Computed values

single Zn adatom on the Au(100) surface | r2SCAN+rVV10 | nearest-neighbor Au distance at the saddle point of the minimum-barrier hop 2.48 angstrom | vertical distance above the clean surface's outermost atom at the saddle of the minimum-barrier hop 1.95 angstrom | Bader partial charge at the lowest-barrier hop's transition state 0.38 e | magnitude of the adatom's Hirshfeld magnetic moment (spin only) at the easiest hop's transition state 0.00 Bohr magnetons